{"compound": "Ho3CuSnS7", "space_group": "P63", "method": "HSE06", "remark": "4f levels left out", "computed minimum direct band gap [eV]": 2.51, "computed band gap with SOC [eV]": 2.50, "computed lowest direct energy gap with spin–orbit effects [eV]": 2.50}
{"compound": "ThPtAl", "space_group": "P-62m", "method": "r2SCAN", "shear modulus [GPa]": 51.1, "elastic modulus [GPa]": 135, "ν": 0.32, "density ρ [g/cc]": 11.8, "bulk modulus −V(∂P/∂V) [GPa]": 125, "Ranganathan–Ostoja-Starzewski anisotropy index": 0.24}
{"compound": "Sr2MgSbAs", "space_group": "Cmc21", "method": "HSE06", "computed electronic band gap [eV]": 1.4}
{"compound": "La12Ir6In", "space_group": "Im-3", "system": "193Ir Mössbauer spectrum", "method": "r2SCAN", "isomer shift at Ir nuclei with respect to a metallic Ir absorber [mm/s]": 2.58}
{"compound": "PaHTeSe", "space_group": "R3m", "method": "r2SCAN", "r2SCAN band gap before spin-orbit correction [eV]": 1.09}
{"compound": "La2Cu2Si3", "space_group": "Cmcm", "method": "r2SCAN", "unscreened Drude plasma energy [eV]": 2.26, "minimum unscreened ħω_p over polarizations [eV]": 1.29, "lowest plasmon frequency [eV]": 14.05, "solar energy absorption of an opaque layer [%]": 48, "T_vis of a 10 nm film [%]": 21, "hyperbolic bandwidth [eV]": 0.00}
{"compound": "Sr2Pt4ZnGe3", "space_group": "P-4m2", "method": "r2SCAN", "CIE L*": 78, "a* value": 0.00, "CIELAB b* (+ yellow, − blue)": 6, "CIELAB chroma C*": 6}
{"compound": "V2(PO4)3", "space_group": "P-1", "method": "r2SCAN+U", "hole effective mass along a direction 15° from [1−10] [mₑ]": 16, "hole effective mass along a direction 14° from [01−1] [mₑ]": 33}
{"compound": "ZrZnAl", "space_group": "P63/mmc", "method": "r2SCAN", "nearest-neighbour bond length d(Zn–Al) [Å]": 2.50, "nearest-neighbour bond length d(Zr–Zn) [Å]": 2.97}
{"compound": "Sr3In2Al", "space_group": "Pnma", "method": "r2SCAN", "In 5s PDOS per atom integrated over occupied states": 1.5, "centre of gravity of the occupied In 5s states with respect to the Fermi energy [eV]": -5.14, "In 5p PDOS per atom integrated over occupied states": 3.0, "centre of gravity of the occupied In 5p states with respect to the Fermi energy [eV]": -1.17, "Al 3p PDOS per atom integrated over occupied states": 2.6, "centre of gravity of the occupied Al 3p states with respect to the Fermi energy [eV]": -2.01}
{"compound": "Ca4BiAsI2", "space_group": "P2/m", "method": "r2SCAN+rVV10", "absolute value of the nuclear quadrupole coupling constant of arsenic [MHz]": 25.5, "maximum arsenic nuclear quadrupole resonance (NQR) frequency [MHz]": 14.1}
{"compound": "mercury(I) nitrite", "space_group": "P21/c", "method": "r2SCAN+rVV10", "energy separation ΔE to the next valence band [eV]": 0.46}
{"compound": "FrBi(SeO4)2", "space_group": "R-3", "method": "r2SCAN shifted to the HSE06 gap", "refractive index extrapolated to infinite wavelength": 1.78, "optical dielectric constant": 3.16, "n at 589 nm": 1.81, "Δn(λ → ∞)": 0.015, "optical birefringence at 589 nm": 0.016, "Abbe number": 32}
{"compound": "NaSr2WO6", "space_group": "P21/c", "method": "r2SCAN", "total ms (with SOC) [μB per formula unit]": 1.00}
{"compound": "C16H13NO3", "space_group": "P-1", "method": "r2SCAN+rVV10", "energy above the convex hull [meV/atom]": 181, "cohesive energy Ec [eV atom⁻¹]": 5.26, "density ρ [g/cc]": 1.51}
{"compound": "SrAuZn2Sn", "space_group": "I4mm", "method": "r2SCAN", "mean interband ε″ (800–2500 nm)": 16}
{"compound": "Ca2LaAu6", "space_group": "P6/mmm", "method": "r2SCAN", "La 5d PDOS per atom integrated over occupied states": 2.2, "centre of gravity of the occupied La 5d states with respect to the Fermi energy [eV]": -3.04, "La 4f PDOS per atom integrated over occupied states": 0.2, "centre of gravity of the occupied La 4f states with respect to the Fermi energy [eV]": -2.55, "Au 5d PDOS per atom integrated over occupied states": 9.8, "centre of gravity of the occupied Au 5d states with respect to the Fermi energy [eV]": -4.58}
{"compound": "FrAuNpSe3", "space_group": "Cmcm", "method": "r2SCAN+rVV10", "E_f [eV atom⁻¹]": -1.3}
{"compound": "Mg3Ga4Al4", "space_group": "Immm", "method": "r2SCAN", "imaginary part of the interband dielectric function at 3 eV": 17, "imaginary part of the interband dielectric function at 5 eV": 3.1}
{"compound": "HfIr6Al5", "space_group": "Immm", "method": "r2SCAN", "maximum ρλ over the transport axes [×10⁻¹⁶ Ω m²]": 48.5}
{"compound": "Rb2MnTe2", "space_group": "Ibam", "method": "r2SCAN+rVV10", "average electron effective mass [mₑ]": 3.10}
{"compound": "LaScPt2Si2", "space_group": "P-3m1", "method": "r2SCAN", "remark": "metallic, and in good metals electrons carry most of the heat", "Pugh's ductility index (B/G)": 2.08, "longitudinal speed of sound [km s⁻¹]": 4.87, "shear sound velocity [km s⁻¹]": 2.64, "vm [km s⁻¹]": 2.94, "Debye temp. [K]": 327, "lower limit of lattice thermal conductivity [W/mK]": 0.79}
{"compound": "CsAuS3", "space_group": "C2/c", "method": "r2SCAN+rVV10", "E_f [eV atom⁻¹]": -0.6}
{"compound": "Ti3MnIr4", "space_group": "P4/mmm", "method": "r2SCAN", "volume magnetization μ0M [T]": 0.59, "spin polarization at the Fermi level [%]": 22}
{"compound": "Hg2Mo2O7", "space_group": "P-1", "method": "r2SCAN", "stiffness coefficient c24 [GPa]": -7.7, "stiffness coefficient c25 [GPa]": -6.3, "stiffness coefficient c26 [GPa]": 12.7, "stiffness coefficient c34 [GPa]": -5.6, "stiffness coefficient c35 [GPa]": 39.1, "stiffness coefficient c36 [GPa]": -2.4}
{"compound": "Ba9Ga4", "space_group": "I4/m", "method": "r2SCAN", "density ρ [g/cc]": 4.66}
{"compound": "MgNiGe2O6", "space_group": "C2/c", "method": "r2SCAN+U", "me* at 20° from the (100) plane normal [mₑ]": 0.37, "effective electron mass m*e (⊥ to that direction) [mₑ]": 0.38}
{"compound": "CsInAl2Br8", "space_group": "R-3", "method": "r2SCAN+rVV10", "computed minimum direct band gap [eV]": 3.94}
{"compound": "Cu2AlGeS4", "space_group": "I-42m", "method": "r2SCAN", "maximum ρλ over the transport axes [×10⁻¹⁶ Ω m²]": 143}
{"compound": "K2SnGeCl6", "space_group": "R3", "method": "r2SCAN+rVV10", "nearest-neighbour bond length d(Ge–Cl) [Å]": 2.40, "nearest-neighbour bond length d(Sn–Cl) [Å]": 2.57, "nearest-neighbour bond length d(K–Cl) [Å]": 3.12}
{"compound": "C13H8I2O", "space_group": "Ccc2", "method": "r2SCAN+rVV10", "energy above the convex hull [meV/atom]": 224, "cohesive energy Ec [eV atom⁻¹]": 5.19, "density ρ [g/cc]": 2.43, "energy of formation including the spin-orbit interaction [eV atom⁻¹]": 0.008}
{"compound": "Mg16GaAl12", "space_group": "Cm", "method": "r2SCAN", "density of states at the Fermi level [per eV per atom]": 0.35}